Within HSE06-D3(BJ)//r2SCAN+rVV10, the etch step (*N)2(*NH)SiF + HF(g) + HF(g) → (*N)2SiF2···*NH2 + HF(g) (HF adding across the Si-N back bond (to *NH), with a second HF as the proton's relay) on F/NH-terminated β-Si3N4(0001) (6.0 F/nm², 6.0 NH/nm²) (1.50 nm² cell) (remark: r2SCAN+rVV10 missed its lab check on barriers; a lower path may exist) is found to have an activation barrier (from the adsorbed state) of 1.14 eV, a transition-state energy (relative to the separated reactants) of 0.49 eV and a reverse barrier (from the adsorbed products) of 0.51 eV.
Within ωB97M-V//r2SCAN+rVV10, the reaction OH* + aniline → NHPh* + H2O on methylated amorphous SiO2 with 2.8 × 10¹⁴ Si-CH3/cm² and 1.4 × 10¹⁴ OH/cm² (SiOCH model) (1.45 nm² cell) (remark: r2SCAN+rVV10 missed its lab check on barriers; one patch of a glass that a learned potential made; the slab may have a lower form) is found to have an activation barrier (from the adsorbed state) of 1.80 eV and a transition-state energy (relative to the separated reactants) of 0.82 eV.
Within r2SCAN+rVV10, the reaction Si-H* + SiMe3(NMe2) → Si-NMe2* + SiHMe3 (SiMe3(NMe2) = (dimethylamino)trimethylsilane) on H-capped silicon (100)-(2×1) surface, one H on each atom of the dimers (1.18 nm² cell) (remark: this method missed its lab check on barriers) is found to have an activation barrier (from the adsorbed state) of 1.36 eV and a transition-state energy (relative to the separated reactants) of 0.92 eV.
Within r2SCAN+rVV10, the reaction O-[C4H12NSi]* + Hf(NMe2)4 → O-Hf(NMe2)3* + [C4H12NSi]NMe2 (Hf(NMe2)4 = tetrakis(dimethylamido)hafnium) at a full inhibitor layer of bis(dimethylamino)dimethylsilane (bound by SiMe2(NMe2)2 + H* → SiC4H12N* + C2H7N; 1.8 per nm²), less one molecule per cell, on amorphous Al2O3 with 7.2 OH per nm² (1.11 nm² cell) (remark: not checked against measurements; crowded by its periodic images; from a constrained structure, not a true saddle; one patch of a glass that a learned potential made; the slab has a lower form) is found to have an activation barrier (from the adsorbed state) of 1.55 eV.
The reaction Si2H6(g) → Si2H5* + H* (dissociative adsorption; Si2H5 goes to the Ge atom and H to the Si atom) at the two atoms of one dimer (bare Si and bare Ge) on otherwise H-covered Si(001) with a (2×1) reconstruction (2.36 nm² cell) was studied in RPBE//r2SCAN+rVV10 (remark: r2SCAN+rVV10 missed its lab check on barriers), where its activation barrier (from the adsorbed state) equals 0.26 eV, its transition-state energy (relative to the separated reactants) equals 0.39 eV, its reverse barrier equals 1.73 eV and its overall barrier (largest rise from any state to a later one) equals 0.39 eV.